DFT results

| Formula | Space group | System | observed | Functional | Remark | Result |
|---|---|---|---|---|---|---|
| Li2TaNbO6 | R-3 | - | - | PW91 | - | volume 11 Å³/atom |
| La2CoSnO6 | Fm-3m | at 5 GPa | - | GGA-PBE | - | magnetic moment per atom 0.0 μ_B/atom |
| beta-tin | - | - | highest zone-centre phonon 132.5 cm⁻¹ (β-Sn, Γ5 mode, neutron scattering) | PET-MAD-S 1.6 (machine-learned potential) | without LO-TO splitting | highest Γ-point phonon frequency 116 cm-1 |
| GeSiO4 | Cmmm | +1.5% biaxial strain in the (001) plane | - | GGA-PBEsol | - | distance from germanium to the furthest atom in its first coordination sphere 1.963 angstrom; out-of-plane strain ε⊥ for the (001) orientation -0.812 % |